{"formula": "rhombohedral LiN3", "sg": "#166", "xc": "SCAN+rVV10", "theoretical smallest direct gap [eV]": 4.487}
{"formula": "α-quartz GeO2", "sg": "P3121", "case": "+1.5% uniaxial strain along [1-100]", "xc": "vdW-DF3-opt2", "theoretical smallest direct gap [eV]": 3.516, "measured": "unstrained GeO2 (hexagonal, quartz type, P3121): band gap = 6.6 eV"}
{"formula": "triclinic C9H5N", "sg": "#2", "case": "at 1.5 GPa", "xc": "RS-DDH", "theoretical smallest direct gap [eV]": 4.933}
{"formula": "monoclinic Cu4Zr2Te5S", "sg": "#8", "case": "biaxially strained by +1.5% in the (001) plane", "xc": "r²SCAN", "theoretical smallest direct gap [eV]": 0.509}
{"formula": "orthorhombic Al3In3P2As3Sb", "sg": "#25", "xc": "HSEsol", "theoretical smallest direct gap [eV]": 1.208}
{"formula": "orthorhombic Ga4Al3N3As4", "sg": "#44", "xc": "r2SCAN0", "theoretical smallest direct gap [eV]": 1.590}
{"formula": "C2H6Hg", "sg": "P21/c", "xc": "DD-RSH-CAM", "theoretical smallest direct gap [eV]": 6.969}
{"formula": "ScSb3Se4Te2", "case": "ultrathin sheet, +1% in-plane uniaxial strain perpendicular to the shortest lattice vector", "xc": "LDA", "theoretical smallest direct gap [eV]": 1.108}